DFT results

Calculations on MoRu₃ (P6₃/mmc, hexagonal) with DFT (r2SCAN) yield a Δa/a (%) per 1% ΔV/V of 0.35 and a percent expansion of the c axis for 1% volume expansion of 0.30.

With r2SCAN+U, we obtain for NiPdPt2O6 (Cmmm) a cell volume per atom of 11 Å^3/atom.

With DFT (r2SCAN), we obtain for ZnInGaTeSe₃ (P1, triclinic) a refractive index with the optical electric field at polar angle 58° from the z-axis and azimuthal angle 32° from the x-axis of 2.673, a refractive index with the optical electric field at polar angle 80° from the z-axis and azimuthal angle 128° from the x-axis of 2.692 and a refractive index with the optical electric field at polar angle 34° from the z-axis and azimuthal angle −126° from the x-axis of 2.720.

With DFT (r2SCAN), we obtain for HfFe₂Si₂ (Pbcm, orthorhombic) a dω/dP of the highest-frequency phonon of 4.1 cm-1/GPa, a −d ln ω_max/d ln V of 1.40, a min. Grüneisen γ (modes ≥ 50 cm-1) of 0.94 and an incompressibility of 171 GPa.

With r2SCAN+rVV10, we obtain for SmSI-type HfNCl a Hf phonon band center of 159 cm⁻¹, a N phonon band center of 587 cm⁻¹ and a Cl phonon band center of 194 cm⁻¹.

With r2SCAN+U, we obtain for 6H-Ba₃FeRu₂O₉ a Ba phonon band center of 102 cm⁻¹, a Fe phonon band center of 213 cm⁻¹, a Ru phonon band center of 251 cm⁻¹ and an O phonon band center of 382 cm⁻¹.

With DFT (r2SCAN), we obtain for ScNbO₄ (Pnc2, orthorhombic) (remark: signs depend on the cell's orientation) a second-order nonlinear coefficient d32 of -3.61 pm/V, a second-order nonlinear coefficient d33 of -3.23 pm/V and a second-order nonlinear coefficient d31 of -2.35 pm/V.

With DFT (r2SCAN), we obtain for ordered Hf₀.₅Zr₀.₅SiO₄ (I4̄m2, tetragonal) an electron Fröhlich coupling constant of 4.22, a polaron binding energy E_pol (electron) of 357 meV, a Frohlich coupling strength for holes of 4.07, a hole polaron binding energy of 343 meV and an average energy of the polar longitudinal-optic modes of 79 meV.

With r2SCAN+rVV10 and r2SCAN, we obtain for RbSH (P2₁/m, monoclinic) a position of the strongest infrared absorption band of 122 cm⁻¹, an absolute infrared intensity of the most intense band of 68.0 km/mol, a total intensity of the IR-active modes of 196 km/mol and a max. polar LO freq. of 2644 cm⁻¹.

With DFT (r2SCAN), we obtain for ordered Cd₀.₅Zn₀.₅Te (I4̄2d, tetragonal) an ordinary refractive index of 2.783 and a n (E ∥ c) of 2.761.

Calculations on Gd3Y5O12 (P1) with r2SCAN and HSE06 (remark: signs depend on the cell's orientation) yield a piezoelectric stress coefficient e11 of 0.02 C m⁻², a piezoelectric stress coefficient e12 of 0.02 C m⁻², a piezoelectric stress coefficient e13 of 0.01 C m⁻², a piezoelectric stress coefficient e14 of 0.00 C m⁻², a piezoelectric stress coefficient e15 of 0.00 C m⁻² and a piezoelectric stress coefficient e16 of 0.00 C m⁻².

With DFT (r2SCAN), we obtain for chalcopyrite In₀.₅Ga₀.₅P (temperature: 300 K) a size of cubic forces relative to harmonic forces in per cent for classical thermal motion of 16, a percent of heat-carrying phonon scattering due to four-phonon processes of 17 and a coherence contribution to lattice thermal conductivity in percent of 0.00.